Calculated properties

crystal  symmetry  case  method  result
Te4Se5  P1  I substituting for Te (site 4 of 4), 25% I  GGA-PBEsol  lattice constant a 6.907 Å; lattice constant b 7.070 Å; lattice constant c 6.946 Å; mean distance from the doped site to its 2 nearest neighbours 3.098 Å; change in volume per atom 4.582 %
O$_6$Sr$_2$TiZr(100) slab  I4/m, No. 87  8.5 Å thick layer  SevenNet-0 (machine-learned potential)  surface energy 0.95 J/m2